First-principles data

1. low-cristobalite SiO2(101) carrying 4.9 single (Q³) SiOH groups per 100 Å², reaction O-H* + AsCl3 → O-AsCl2* + HCl (first ligand exchange), 1.63 nm² cell: transition-state theory on HSE06-D3(BJ)//r²SCAN+rVV10 with a ωB97M-V cluster correction (remark: r2SCAN+rVV10 missed its lab check on barriers) common logarithm of the rate coefficient in s⁻¹ for reaction from the adsorbed state at T = 300 °C 2.8, common logarithm of the rate coefficient in s⁻¹ for reaction from the adsorbed state at T = 400 °C 4.1